Calculated properties

r2SCAN+rVV10 predicts that potassium iododichloride (space group #14) has a hole effective mass along the a axis of 6.0 m0 and a b-axis hole effective mass of 49 m0.
r2SCAN predicts that BaHo4Si5O17 (space group P21/m) has a hole mass along an axis tilted 7° from [10−1] of 10 m0, a hole mass along an axis tilted 6° from [101] of 17 m0 and a b-axis hole effective mass of 20 m0.
r2SCAN+rVV10 gives C₁₀H₉Cl₂HgN₃ (space group #2) a hole effective mass mh* at 4° from [100] of 2.2 m0, a hole eff. mass (21° from c) of 5.2 m0 and a mh* (⊥ ac plane) of 24 m0.
r2SCAN predicts that WYb₂O₆ (space group #13) has a hole mass along an axis tilted 9° from [10−1] of 5.7 m0, a b-axis hole effective mass of 16 m0 and a hole eff. mass (20° from bc-plane normal) of 23 m0.